Simulation summary

dissociative electron attachment to gas-phase MoOF yielding O⁻ and MoF by CCSD(T)//ωB97X-D3(BJ) (remark: not checked against measurements; some of this molecule's thresholds have a large triples correction) → thermochemical threshold at 0 K 5.23 eV
SiH2⁻ production from Si2H4 by gas-phase dissociative attachment (neutral fragment SiH2), parent molecule: disilene by r2SCAN-D4//ωB97X-D3(BJ) (remark: not checked against measurements) → thermochemical threshold at 0 K 1.61 eV